Computed values

Calculations on the (10-10) surface of Y3Rh2NiIn3 (space group P-62m) (19.3 Å film) with LDA yield a DOS within ~0.2 eV of EF of 0.647 states/eV per atom.